Cd4ZnS3Se2 [Cm], As substituting for S (site 1 of 3), 1 in 9 by MACE-MPA-0 (machine-learned potential) -> substitution energy 1.38 eV
zinc-blende GaN [F-43m], As substituting for N, 1 in 27 by r²SCAN+rVV10 -> substitution energy 3.60 eV